| Formula | System | Theory | Remark | Result |
|---|---|---|---|---|
| Ni in place of one Si atom 1.9 Å below the Si-terminated PtSi(011) surface | axes b < a < c | r²SCAN+rVV10 on rescaled rev-vdW-DF2 geometries | the same calculation in rev-vdW-DF2 missed its lab check on pure metals; metastable, as a structure with a displaced host atom lies lower | ΔE_subst with ferromagnetic Ni(s) as source and Si(s) as sink 1.11 eV; seg. energy (ref. like site at depth 5.1 Å, negative favors this site) 0.10 eV |
| Al in place of one Mo atom 1.4 Å below the Mo(100) surface | - | RPBE on rescaled rev-vdW-DF2 geometries | the same calculation in rev-vdW-DF2 missed its lab check on pure metals | Al_Mo defect formation energy with chemical potentials from solid Al and solid Mo 0.21 eV; seg. energy (ref. like site at depth 4.6 Å, negative favors this site) 0.34 eV |
| C_Al defect 2.1 Å beneath the Al/Ru-terminated (110) surface of RuAl | C relaxes off the site | BEEF-vdW on rescaled rev-vdW-DF2 geometries | the same calculation in rev-vdW-DF2 missed its lab check on pure metals; metastable, as a structure with a displaced host atom lies lower | formation energy of substitutional C at the Al site with respect to CH4(g) − 2 H2(g) and Al(s) 4.76 eV; seg. energy (ref. like site at depth 4.2 Å, negative favors this site) -0.18 eV |
| Sb in place of one Co atom 4.0 Å below the ferromagnetic Co(0001) surface | - | BEEF-vdW on rescaled rev-vdW-DF2 geometries | the same calculation in rev-vdW-DF2 missed its lab check on pure metals | energy to replace one cobalt atom with antimony, referred to gaseous SbH3 less 3/2 H2 and to ferromagnetic solid cobalt -0.56 eV |
| Ru in place of one Si atom 0.6 Å below the Ni-terminated δ-Ni2Si(100) surface | axes b < a < c | RPBE on rescaled rev-vdW-DF2 geometries | the same calculation in rev-vdW-DF2 missed its lab check on pure metals; the clean slab may be magnetic | Ru_Si defect formation energy with chemical potentials from solid Ru and solid Si 2.72 eV |
| Ru in place of one Ir atom 4.4 Å below the Al/Ir-terminated IrAl(110) surface | - | r²SCAN+rVV10 on rescaled rev-vdW-DF2 geometries | the same calculation in rev-vdW-DF2 missed its lab check on pure metals | Ru_Ir defect formation energy with chemical potentials from solid Ru and solid Ir 0.15 eV |
| Ru_Zr in ZrSi2(021) (Si-terminated, site depth 4.6 Å) | axes c < a < b | BEEF-vdW on rescaled rev-vdW-DF2 geometries | the same calculation in rev-vdW-DF2 missed its lab check on pure metals | Ru_Zr defect formation energy with chemical potentials from solid Ru and solid Zr 2.52 eV |
| F substituting for one Ti atom at a depth of 1.3 Å in Al-terminated γ-TiAl(110) | indices of the four-atom cell, F relaxes off the site | r²SCAN+rVV10 on rescaled rev-vdW-DF2 geometries | the same calculation in rev-vdW-DF2 missed its lab check on pure metals; the slab may have a lower magnetic state; metastable, as a structure with a displaced host atom lies lower | F-for-Ti substitutional energy with μ(F) = E(HF, gas) − ½E(H2, gas) and μ(Ti) = E(solid Ti) per atom 0.33 eV; seg. energy (ref. like site at depth 4.2 Å, negative favors this site) -1.31 eV |